Relaxed structures from a DFT study of an O vacancy near the interface of amorphous Al2O3 on monolayer MoS2

They can include metastable forms and reference structures, such as a clean host or a free molecule. Learned potentials proposed many of the starting structures, and made any amorphous part.

A periodic cell (Al60H8Mo16O93S32), relaxed in r2SCAN+rVV10:
209
Lattice="12.6898 0 0 0 10.9897 0 0 0 19.6064" pbc="T T T"
S 3.71 1.803 1.382
S 0.457 7.234 1.443
S 6.818 1.774 1.475
S 9.966 1.768 1.463
S 2.03 4.485 1.483
S 5.23 4.524 1.472
S 8.4 4.516 1.483
S 11.573 4.491 1.483
S 3.633 7.257 1.465
S 6.809 7.274 1.489
S 9.961 7.251 1.488
S 2.008 10.032 1.516
S 5.213 10.014 1.479
S 8.373 10.008 1.492
S 11.49 9.971 1.522
S 0.442 1.693 1.609
Mo 2.229 0.944 3.041
Mo 5.207 0.891 3.025
Mo 8.4 0.868 3.042
Mo 3.66 3.567 3.024
Mo 6.81 3.605 3.033
Mo 9.979 3.584 3.042
Mo 2.041 6.337 3.018
Mo 8.382 6.34 3.042
Mo 11.579 6.338 3.028
Mo 5.227 6.352 3.034
Mo 0.379 9.018 3.038
Mo 3.619 9.081 3.023
Mo 6.793 9.1 3.045
Mo 11.455 0.801 3.07
Mo 0.452 3.584 3.064
Mo 9.936 9.068 3.068
S 1.998 10.025 4.527
S 0.473 1.701 4.579
S 6.804 1.777 4.593
S 9.955 1.781 4.629
S 2.061 4.508 4.581
S 5.222 4.517 4.588
S 8.392 4.51 4.596
S 11.566 4.521 4.584
S 0.47 7.222 4.609
S 9.972 7.231 4.608
S 3.621 7.26 4.583
S 6.8 7.268 4.602
S 5.194 10.021 4.58
S 8.36 10.016 4.616
S 11.532 9.967 4.617
S 3.716 1.807 4.659
H 2.06 10.692 6.558
H 8.305 6.97 6.732
H 8.835 1.496 6.919
H 3.168 2.295 7.283
O 11.372 3.467 7.316
O 2.221 2.627 7.388
O 2.243 10.908 7.495
O 8.508 6.898 7.681
O 10.539 9.143 7.687
O 12.289 0.636 7.827
O 9.31 1.499 7.757
O 4.726 2.047 7.842
O 11.65 6.527 7.769
O 0.733 8.873 7.923
Al 11.061 1.945 7.99
O 6.699 4.555 8.061
O 3.926 4.824 8.066
Al 12.023 4.806 8.133
O 1.084 5.32 8.069
Al 10.21 7.532 8.127
Al 1.27 1.321 8.245
Al 11.986 9.874 8.217
Al 0.755 7.112 8.294
Al 5.298 3.612 8.392
Al 2.296 4.105 8.385
O 2.729 7.571 8.352
Al 2.489 9.372 8.466
O 4.557 9.901 8.482
Al 7.152 6.09 8.61
O 5.65 7.158 8.612
Al 5.183 0.611 8.709
Al 3.998 6.441 8.749
O 6.844 1.068 9.194
O 0.481 2.724 9.282
Al 8.596 1.416 9.415
Al 5.538 8.739 9.406
O 2.296 1.093 9.709
O 10.646 1.92 9.764
O 11.594 4.72 9.885
O 10.066 7.23 9.853
O 0.229 7.274 10.036
O 12.017 9.935 10.034
O 2.705 3.821 10.092
O 5.307 3.427 10.218
O 9.303 10.97 10.208
O 7.611 6.198 10.339
O 6.881 9.328 10.342
O 2.144 9.645 10.261
O 4.855 0.57 10.536
O 3.764 6.166 10.526
Al 1.718 2.498 10.614
Al 11.823 3.032 10.627
Al 11.478 6.344 10.596
O 8.015 2.555 10.689
Al 11.042 0.238 10.796
Al 3.131 0.133 10.943
Al 6.204 1.934 10.857
O 4.653 8.57 10.931
Al 0.553 8.841 10.881
Al 4.059 4.468 11.093
Al 8.222 10.065 11.188
Al 8.96 7.14 11.314
O 12.433 1.181 11.408
Al 3.441 7.535 11.646
O 0.583 3.289 11.835
Al 6.868 5.599 11.805
Al 5.622 9.925 11.805
O 9.175 8.796 11.942
O 10.602 3.447 12.043
O 10.302 6.188 12.007
O 7.055 0.137 12.104
O 2.56 1.651 12.132
Al 8.864 3.114 12.082
O 1.781 7.903 12.142
O 5.34 4.975 12.341
O 12.053 8.475 12.347
O 12.642 5.671 12.388
O 3.899 10.344 12.44
O 2.966 4.333 12.626
O 10.536 10.803 12.557
O 5.835 2.275 12.665
O 7.72 4.296 12.735
Al 0.681 1.58 12.848
O 7.795 6.764 12.777
Al 11.028 4.917 12.972
Al 1.153 4.44 13.054
Al 0.445 7.246 13.091
Al 10.56 9.104 13.151
O 8.807 1.83 13.26
O 4.014 7.105 13.33
O 6.189 8.995 13.281
Al 7.081 1.245 13.637
Al 3.232 2.667 13.625
O 1.317 0.007 13.681
Al 10.3 1.053 13.747
Al 6.036 3.824 13.707
Al 3.058 10.757 13.857
O 11.99 1.55 14.135
O 1.479 2.852 14.133
Al 3.52 5.53 14.067
Al 8.123 5.668 14.116
O 9.702 4.89 14.238
Al 4.883 8.341 14.246
O 1.691 5.646 14.312
O 12.072 4.293 14.484
O 4.311 3.855 14.603
O 9.398 8.465 14.599
O 3.656 1.224 14.658
O 12.4 7.197 14.694
O 6.887 2.665 14.843
O 6.511 5.322 14.759
Al 7.438 9.167 14.778
O 11.577 9.75 14.881
O 6.929 10.93 14.874
O 3.613 9.457 14.954
Al 0.199 10.908 15.042
O 9.71 0.461 15.263
Al 0.1 2.762 15.394
Al 10.611 4.383 15.628
O 6.022 8.248 15.607
Al 0.324 5.694 15.663
O 3.881 6.004 15.8
O 8.428 6.258 15.988
Al 9.957 7.135 16.027
Al 12.543 8.324 16.07
O 1.1 9.583 16.052
Al 10.03 9.832 16.082
O 0.536 1.222 16.248
O 10.725 2.835 16.337
Al 3.951 1.327 16.407
O 11.14 5.82 16.393
O 0.736 4.088 16.543
Al 4.283 4.39 16.548
Al 6.762 5.761 16.49
Al 2.786 9.496 16.521
O 8.239 9.614 16.47
Al 6.712 2.569 16.557
Al 9.771 1.43 16.738
Al 7.049 10.965 16.725
O 1.105 6.976 16.754
O 10.895 8.377 16.834
O 5.613 1.221 16.862
O 3.345 2.892 16.878
O 6.017 4.13 17.012
Al 2.804 6.636 17.117
O 2.919 0.131 17.228
O 8.055 1.547 17.157
Al 5.493 8.194 17.316
O 3.63 8.211 17.388
O 10.497 0.024 17.513
Al 1.985 3.711 17.727
Al 1.284 0.721 17.755
O 6.082 6.68 17.759
O 5.995 9.829 17.837
O 3.038 5.097 17.925
H 11.25 10.839 18.12
O 0.249 10.578 18.502
O 1.425 2.288 18.604
H 5.664 10.177 18.686
H 0.398 10.203 19.377
H 0.989 2.246 19.515

A periodic cell (Al60H8Mo16O93S32, charge +1, net moment 1 μB), relaxed in r2SCAN+rVV10:
209
Lattice="12.6898 0 0 0 10.9897 0 0 0 19.6064" pbc="T T T"
S 3.571 1.677 1.523
S 6.736 1.675 1.522
S 9.906 1.673 1.528
S 1.969 4.416 1.546
S 5.148 4.417 1.523
S 8.319 4.421 1.519
S 11.501 4.421 1.516
S 0.395 7.168 1.501
S 3.575 7.158 1.514
S 6.735 7.166 1.528
S 9.898 7.177 1.518
S 1.995 9.91 1.532
S 5.159 9.913 1.522
S 8.319 9.914 1.525
S 11.461 9.915 1.537
S 0.367 1.688 1.59
Mo 1.986 0.764 3.082
Mo 5.152 0.757 3.08
Mo 8.317 0.756 3.081
Mo 11.483 0.75 3.098
Mo 0.385 3.525 3.114
Mo 3.566 3.504 3.089
Mo 6.736 3.505 3.083
Mo 9.911 3.516 3.077
Mo 5.151 6.244 3.083
Mo 8.322 6.25 3.078
Mo 1.981 6.258 3.072
Mo 11.497 6.26 3.06
Mo 0.376 8.994 3.064
Mo 3.58 8.984 3.074
Mo 6.741 8.999 3.085
Mo 9.899 9.002 3.092
S 3.571 1.666 4.634
S 6.734 1.673 4.643
S 9.901 1.685 4.633
S 5.152 4.415 4.647
S 8.324 4.42 4.642
S 11.483 4.458 4.627
S 0.391 7.17 4.626
S 3.566 7.161 4.64
S 6.738 7.164 4.642
S 9.914 7.166 4.632
S 1.971 9.893 4.592
S 5.151 9.914 4.64
S 11.495 9.906 4.646
S 0.391 1.675 4.654
S 1.984 4.441 4.651
S 8.318 9.918 4.651
H 1.99 10.641 6.582
H 8.371 6.967 6.764
H 9.018 1.872 7.019
H 3.221 2.321 7.307
O 11.406 3.504 7.319
O 2.253 2.632 7.36
O 2.301 10.906 7.462
O 10.567 9.15 7.649
O 11.671 6.581 7.694
O 8.545 6.893 7.714
O 12.361 0.642 7.82
O 9.448 1.612 7.839
O 4.737 2.038 7.775
O 0.776 8.895 7.855
O 6.671 4.559 8.008
O 1.093 5.34 8.05
Al 11.23 2.011 8.129
O 3.88 4.792 8.095
Al 12.023 4.887 8.108
Al 1.348 1.312 8.231
Al 10.253 7.556 8.183
Al 12.019 9.872 8.208
Al 0.794 7.141 8.289
O 2.754 7.572 8.312
Al 5.274 3.609 8.384
O 4.577 9.887 8.438
Al 2.227 4.064 8.46
Al 2.542 9.373 8.461
Al 7.154 6.076 8.602
O 5.647 7.136 8.586
Al 5.181 0.607 8.683
Al 3.988 6.418 8.754
O 6.849 1.077 9.129
O 0.514 2.76 9.228
Al 8.575 1.4 9.394
Al 5.563 8.727 9.374
O 2.38 1.103 9.668
O 11.598 4.825 9.848
O 10.857 1.929 9.895
O 10.137 7.243 9.898
O 0.274 7.31 10.003
O 12.043 9.904 9.998
O 9.383 0.029 10.167
O 5.28 3.402 10.188
O 2.654 3.773 10.153
O 2.193 9.647 10.237
O 7.635 6.206 10.311
O 6.924 9.343 10.263
O 4.89 0.543 10.507
O 3.738 6.166 10.521
Al 1.653 2.396 10.646
O 8.04 2.577 10.631
Al 11.825 3.247 10.639
Al 11.562 6.401 10.733
Al 11.217 0.282 10.798
Al 6.222 1.938 10.831
Al 3.157 0.136 10.943
O 4.692 8.565 10.904
Al 0.601 8.854 10.895
Al 4.021 4.458 11.097
Al 8.273 10.091 11.106
Al 8.979 7.157 11.316
O 0.131 0.948 11.381
Al 3.451 7.559 11.631
Al 5.664 9.951 11.746
O 0.531 3.253 11.838
Al 6.864 5.634 11.772
O 9.203 8.834 11.89
O 7.098 0.163 12.019
Al 8.88 3.132 12.04
O 10.602 3.516 12.018
O 2.633 1.664 12.144
O 10.269 6.212 12.089
O 1.798 7.939 12.143
O 5.35 4.971 12.286
O 12.611 5.712 12.254
O 12.086 8.435 12.319
O 3.942 10.344 12.431
O 10.645 10.838 12.504
O 5.893 2.282 12.611
O 2.917 4.383 12.65
O 7.74 4.326 12.682
O 7.775 6.801 12.751
Al 0.759 1.553 12.896
Al 1.041 4.441 13.088
Al 11.003 4.931 13.065
Al 0.494 7.19 13.126
Al 10.603 9.126 13.071
O 8.842 1.829 13.199
O 6.238 9.029 13.211
O 4.041 7.133 13.325
Al 7.117 1.247 13.584
Al 3.228 2.71 13.61
Al 6.09 3.828 13.641
Al 10.336 1.068 13.702
O 1.411 0.035 13.772
Al 3.147 10.827 13.861
Al 3.421 5.601 14.03
O 12.018 1.559 14.089
O 1.504 2.86 14.14
Al 8.157 5.681 14.061
O 1.598 5.872 14.166
Al 4.92 8.409 14.172
O 12.218 4.355 14.31
O 9.69 4.805 14.3
O 4.378 3.88 14.507
O 9.469 8.565 14.507
O 3.738 1.297 14.663
O 12.153 7.174 14.662
Al 7.487 9.164 14.721
O 6.912 2.651 14.792
O 6.567 5.301 14.767
O 6.961 10.933 14.813
O 3.675 9.512 14.945
O 11.678 9.764 14.879
Al 0.247 10.959 15.076
O 9.765 0.448 15.21
Al 12.65 2.842 15.378
O 6.046 8.243 15.52
Al 0.135 5.66 15.643
O 3.72 5.883 15.833
O 8.519 6.414 15.827
Al 10.15 7.145 15.775
Al 9.998 4.382 16.019
Al 12.56 8.374 15.998
Al 10.051 9.814 16.036
O 10.84 2.834 16.239
O 1.134 9.639 16.151
O 0.516 1.296 16.253
Al 4.494 4.345 16.275
Al 4.035 1.421 16.409
O 11.081 5.706 16.384
O 8.259 9.616 16.42
Al 6.89 2.611 16.523
O 0.743 4.126 16.474
Al 6.971 5.718 16.494
Al 2.849 9.542 16.502
O 1.016 7.016 16.626
Al 9.859 1.425 16.67
Al 7.087 10.975 16.651
O 10.921 8.367 16.78
O 5.703 1.289 16.86
O 3.447 3.035 16.871
O 6.106 4.13 16.997
O 8.148 1.493 17.127
Al 2.681 6.629 17.127
O 2.985 0.205 17.216
Al 5.514 8.15 17.207
O 3.632 8.183 17.331
O 10.553 0.017 17.476
Al 2.018 3.837 17.64
Al 1.335 0.797 17.702
O 6.205 6.689 17.689
O 5.968 9.824 17.72
H 11.314 10.857 18.073
O 2.699 5.297 18.212
H 5.496 10.257 18.442
O 1.547 2.373 18.56
O 0.291 10.798 18.633
H 0.557 10.129 19.265
H 1.045 2.389 19.4

A periodic cell (Al60H8Mo16O93S32, charge +2), relaxed in r2SCAN+rVV10:
209
Lattice="12.6898 0 0 0 10.9897 0 0 0 19.6064" pbc="T T T"
S 3.439 1.817 1.491
S 6.605 1.817 1.49
S 9.768 1.816 1.505
S 1.83 4.559 1.499
S 5.017 4.561 1.49
S 8.184 4.564 1.49
S 11.359 4.565 1.488
S 0.253 7.315 1.474
S 3.439 7.3 1.482
S 6.6 7.311 1.499
S 9.761 7.321 1.494
S 1.859 10.056 1.51
S 5.028 10.054 1.493
S 8.183 10.056 1.502
S 11.318 10.06 1.521
S 0.224 1.827 1.566
Mo 5.02 0.9 3.046
Mo 3.431 3.647 3.049
Mo 1.843 6.4 3.037
Mo 8.183 6.391 3.049
Mo 11.36 6.4 3.034
Mo 0.237 9.138 3.042
Mo 3.444 9.127 3.043
Mo 1.851 0.91 3.054
Mo 8.179 0.899 3.056
Mo 11.342 0.894 3.079
Mo 6.6 3.647 3.052
Mo 0.246 3.669 3.078
Mo 9.773 3.659 3.051
Mo 5.016 6.387 3.051
Mo 6.605 9.14 3.061
Mo 9.761 9.145 3.072
S 0.258 1.824 4.627
S 3.443 1.813 4.596
S 6.595 1.817 4.614
S 9.758 1.83 4.612
S 1.849 4.58 4.613
S 5.014 4.557 4.613
S 8.184 4.563 4.613
S 11.348 4.596 4.604
S 0.256 7.31 4.597
S 3.428 7.303 4.606
S 6.599 7.304 4.615
S 9.777 7.305 4.603
S 1.836 10.041 4.562
S 5.013 10.058 4.61
S 8.178 10.061 4.629
S 11.357 10.05 4.626
H 2.15 10.612 6.552
H 8.529 6.922 6.72
H 9.215 1.859 7.049
H 3.319 2.319 7.288
O 2.349 2.62 7.338
O 11.466 3.539 7.31
O 2.456 10.872 7.438
O 10.666 9.172 7.617
O 11.739 6.606 7.711
O 8.649 6.87 7.681
O 12.483 0.641 7.813
O 4.828 1.996 7.783
O 9.612 1.607 7.89
O 6.726 4.515 7.92
O 0.887 8.887 7.85
O 3.937 4.749 8.108
Al 12.082 4.912 8.107
O 1.157 5.333 8.064
Al 1.482 1.275 8.187
Al 11.415 2.063 8.177
Al 10.322 7.593 8.177
Al 12.125 9.874 8.177
Al 0.885 7.133 8.283
O 2.854 7.54 8.316
Al 5.341 3.579 8.364
Al 2.677 9.341 8.441
Al 2.269 4.028 8.477
Al 7.254 6.011 8.53
O 4.728 9.84 8.462
O 5.756 7.094 8.586
Al 5.283 0.57 8.687
Al 4.091 6.38 8.743
O 6.948 1.013 9.143
O 0.575 2.756 9.164
Al 8.662 1.364 9.394
Al 5.729 8.679 9.398
O 2.467 1.09 9.651
O 10.962 1.97 9.947
O 11.628 4.876 9.856
O 10.189 7.368 9.918
O 0.349 7.309 9.992
O 12.143 9.913 9.973
O 9.476 0.007 10.195
O 5.38 3.403 10.185
O 2.694 3.711 10.174
O 7.774 6.05 10.214
O 2.315 9.637 10.204
O 7.118 9.206 10.34
O 4.975 0.541 10.518
O 3.854 6.107 10.511
Al 1.643 2.326 10.628
O 8.106 2.537 10.643
Al 11.347 0.332 10.737
Al 11.812 3.344 10.706
Al 11.609 6.46 10.733
Al 6.287 1.921 10.844
Al 0.746 8.858 10.829
Al 3.25 0.129 10.928
O 4.82 8.524 10.908
Al 4.08 4.395 11.098
Al 8.385 10.089 11.189
O 0.296 0.928 11.327
Al 8.997 7.2 11.289
Al 3.585 7.495 11.61
Al 6.915 5.52 11.652
O 0.545 3.237 11.838
Al 5.734 9.864 11.826
O 7.148 0.079 12.089
Al 8.9 3.136 12.062
O 10.605 3.594 12.077
O 10.318 6.295 12.092
O 1.937 7.898 12.085
O 9.322 8.868 12.129
O 2.668 1.599 12.179
O 5.41 4.926 12.325
O 12.667 5.724 12.279
O 12.281 8.483 12.264
O 3.985 10.292 12.429
O 10.775 10.975 12.435
O 7.693 6.838 12.525
O 5.978 2.272 12.641
O 2.988 4.301 12.649
O 7.805 4.348 12.701
Al 0.799 1.522 12.894
Al 10.891 9.284 12.921
Al 1.101 4.414 13.068
Al 11.01 5.03 13.115
Al 0.652 7.198 13.091
O 8.847 1.82 13.213
O 4.093 7.067 13.306
O 6.205 8.943 13.312
Al 7.138 1.205 13.626
Al 3.296 2.674 13.626
Al 10.334 1.09 13.722
Al 6.202 3.859 13.706
Al 3.082 10.77 13.802
O 1.331 10.957 13.78
Al 3.548 5.515 14.017
Al 8.22 6.001 13.977
O 12.009 1.583 14.072
O 1.531 2.817 14.142
O 1.707 5.745 14.198
Al 4.827 8.364 14.232
O 12.216 4.344 14.334
O 9.693 5.032 14.372
O 3.728 1.204 14.628
O 4.43 3.867 14.589
O 12.429 7.21 14.619
O 11.373 9.742 14.698
Al 7.374 8.999 14.809
O 6.953 2.631 14.853
O 6.801 5.379 14.868
O 8.68 7.543 14.928
O 3.492 9.416 14.909
O 6.977 10.866 14.85
Al 0.108 10.854 15.031
O 9.764 0.536 15.276
Al 0.022 2.809 15.327
Al 0.24 5.626 15.573
O 5.891 8.32 15.635
O 3.85 5.96 15.773
Al 10.093 4.559 16.038
Al 12.51 8.121 16.12
O 0.914 9.529 16.108
O 0.375 1.211 16.231
Al 10.071 9.936 16.16
Al 9.786 7.017 16.294
Al 3.944 1.268 16.373
O 10.626 2.952 16.363
O 11.221 5.855 16.39
O 8.328 9.579 16.391
Al 6.695 2.481 16.547
O 0.734 4.066 16.483
Al 4.328 4.355 16.475
Al 2.668 9.439 16.465
Al 9.75 1.5 16.743
Al 6.958 5.553 16.655
O 1.074 6.897 16.739
Al 7.064 10.894 16.677
O 3.367 2.858 16.818
O 8.761 5.552 16.832
O 10.824 8.386 16.763
O 5.6 1.123 16.852
O 6.013 4.031 17.046
Al 2.778 6.575 17.074
O 2.828 0.096 17.153
O 8.036 1.48 17.184
Al 5.446 8.126 17.309
O 3.564 8.178 17.372
O 10.494 0.09 17.556
Al 2.003 3.691 17.615
Al 1.218 0.73 17.679
O 6.168 6.652 17.713
O 3.035 5.062 17.925
O 6.076 9.739 17.852
H 11.272 10.93 18.149
O 1.461 2.286 18.556
H 5.708 10.16 18.642
O 0.171 10.708 18.579
H 0.932 2.316 19.387
H 0.413 10.21 19.363

A periodic cell (Al60H8Mo16O93S32, charge +1, net moment 1 μB), relaxed in r2SCAN+rVV10:
209
Lattice="12.6898 0 0 0 10.9897 0 0 0 19.6064" pbc="T T T"
S 3.458 1.871 1.477
S 6.623 1.872 1.475
S 9.784 1.872 1.495
S 1.844 4.608 1.483
S 5.034 4.614 1.475
S 8.203 4.618 1.478
S 11.374 4.62 1.48
S 0.268 7.37 1.464
S 3.456 7.351 1.466
S 6.619 7.365 1.485
S 9.779 7.375 1.486
S 1.875 10.111 1.503
S 5.05 10.107 1.476
S 8.202 10.111 1.492
S 11.332 10.112 1.518
S 0.239 1.879 1.565
Mo 1.875 0.966 3.042
Mo 5.038 0.954 3.027
Mo 8.195 0.955 3.041
Mo 3.446 3.701 3.03
Mo 6.616 3.702 3.034
Mo 9.787 3.715 3.039
Mo 5.035 6.439 3.033
Mo 8.197 6.444 3.034
Mo 1.856 6.45 3.019
Mo 11.377 6.454 3.023
Mo 0.251 9.187 3.032
Mo 3.467 9.177 3.024
Mo 6.622 9.192 3.045
Mo 11.348 0.944 3.07
Mo 0.261 3.727 3.064
Mo 9.774 9.196 3.062
S 1.86 10.095 4.546
S 0.275 1.875 4.607
S 3.466 1.869 4.577
S 6.611 1.873 4.592
S 9.769 1.886 4.599
S 1.868 4.632 4.593
S 5.031 4.611 4.59
S 8.198 4.618 4.593
S 11.364 4.65 4.588
S 0.277 7.36 4.581
S 3.445 7.355 4.583
S 6.615 7.357 4.597
S 9.79 7.356 4.591
S 5.032 10.113 4.588
S 8.192 10.117 4.611
S 11.373 10.101 4.612
H 2.194 10.623 6.546
H 8.55 6.894 6.713
H 9.18 1.716 7.002
H 3.3 2.303 7.282
O 11.471 3.508 7.326
O 2.338 2.604 7.364
O 2.453 10.858 7.457
O 10.669 9.154 7.645
O 11.753 6.582 7.725
O 8.662 6.846 7.677
O 12.479 0.624 7.831
O 4.83 1.978 7.807
O 9.582 1.551 7.863
O 6.737 4.492 7.941
O 0.894 8.864 7.871
Al 11.361 2.014 8.135
O 3.948 4.73 8.123
Al 12.094 4.884 8.108
O 1.168 5.31 8.084
Al 1.474 1.259 8.207
Al 10.331 7.568 8.175
Al 12.134 9.851 8.184
Al 0.89 7.108 8.289
O 2.862 7.519 8.334
Al 5.35 3.56 8.371
Al 2.677 9.321 8.443
Al 2.284 4.012 8.495
Al 7.267 5.994 8.527
O 4.732 9.819 8.477
O 5.768 7.075 8.598
Al 5.287 0.548 8.693
Al 4.103 6.361 8.75
O 6.953 0.982 9.156
O 0.589 2.75 9.216
Al 8.669 1.332 9.394
Al 5.734 8.659 9.407
O 2.465 1.065 9.67
O 10.946 1.937 9.915
O 11.642 4.843 9.859
O 10.202 7.337 9.92
O 0.36 7.282 10.005
O 12.155 9.893 9.985
O 5.403 3.387 10.198
O 2.726 3.691 10.188
O 7.788 6.031 10.215
O 2.324 9.613 10.216
O 9.479 10.964 10.199
O 7.123 9.182 10.354
O 4.982 0.524 10.528
O 3.873 6.086 10.523
Al 1.676 2.316 10.65
O 8.12 2.505 10.646
Al 11.344 0.311 10.734
Al 11.861 3.287 10.668
Al 11.62 6.422 10.73
Al 6.298 1.899 10.847
Al 0.754 8.833 10.835
Al 3.262 0.102 10.936
O 4.829 8.502 10.921
Al 4.105 4.377 11.112
Al 8.395 10.059 11.2
O 0.275 0.929 11.337
Al 9.015 7.167 11.29
Al 3.597 7.471 11.623
Al 6.936 5.488 11.653
Al 5.747 9.834 11.84
O 0.571 3.222 11.852
O 7.163 0.046 12.106
Al 8.927 3.105 12.057
O 10.637 3.548 12.062
O 10.332 6.255 12.09
O 1.949 7.872 12.097
O 9.337 8.836 12.131
O 2.678 1.575 12.19
O 5.431 4.904 12.339
O 12.684 5.701 12.291
O 12.295 8.466 12.277
O 3.999 10.271 12.44
O 10.773 10.954 12.436
O 7.713 6.806 12.529
O 5.995 2.246 12.649
O 3.009 4.278 12.662
O 7.828 4.316 12.698
Al 0.803 1.507 12.902
Al 10.902 9.266 12.925
Al 1.119 4.392 13.082
Al 11.031 4.984 13.106
Al 0.659 7.178 13.101
O 8.862 1.796 13.216
O 4.106 7.041 13.319
O 6.217 8.911 13.325
Al 7.156 1.179 13.636
Al 3.309 2.649 13.642
Al 10.348 1.066 13.731
Al 6.222 3.833 13.715
Al 3.092 10.746 13.812
O 1.34 10.934 13.778
Al 3.566 5.488 14.034
Al 8.243 5.971 13.98
O 12.02 1.561 14.081
O 1.546 2.791 14.155
O 1.725 5.715 14.215
O 12.233 4.315 14.343
Al 4.839 8.336 14.25
O 9.714 4.996 14.368
O 3.74 1.177 14.639
O 4.446 3.84 14.601
O 12.453 7.189 14.635
O 11.377 9.728 14.696
Al 7.387 8.974 14.823
O 6.971 2.604 14.861
O 6.823 5.348 14.868
O 8.696 7.514 14.934
O 3.503 9.391 14.917
O 6.992 10.84 14.861
Al 0.124 10.822 15.037
O 9.771 0.518 15.284
Al 0.037 2.779 15.342
Al 0.261 5.596 15.582
O 5.903 8.307 15.653
O 3.871 5.938 15.784
Al 10.113 4.533 16.038
Al 12.532 8.083 16.147
O 0.931 9.491 16.097
O 0.393 1.177 16.235
Al 10.088 9.914 16.164
Al 9.801 6.993 16.305
Al 3.954 1.24 16.388
O 10.644 2.925 16.367
O 11.238 5.831 16.393
O 8.346 9.552 16.396
O 0.751 4.038 16.496
Al 4.335 4.33 16.498
Al 2.681 9.412 16.477
Al 6.708 2.451 16.556
Al 6.974 5.52 16.658
Al 7.078 10.865 16.694
Al 9.766 1.475 16.758
O 3.377 2.829 16.83
O 8.779 5.522 16.829
O 1.094 6.863 16.756
O 10.841 8.362 16.763
O 5.613 1.094 16.853
O 6.027 4.003 17.048
Al 2.799 6.549 17.091
O 2.836 0.068 17.157
O 8.05 1.452 17.191
Al 5.464 8.104 17.332
O 3.582 8.153 17.378
O 10.516 0.064 17.556
Al 2.014 3.658 17.642
Al 1.225 0.699 17.697
O 6.182 6.622 17.707
O 3.061 5.028 17.924
O 6.099 9.712 17.872
H 11.296 10.894 18.15
O 0.184 10.63 18.546
O 1.456 2.253 18.562
H 5.791 10.097 18.709
H 0.954 2.276 19.422
H 0.385 10.239 19.402
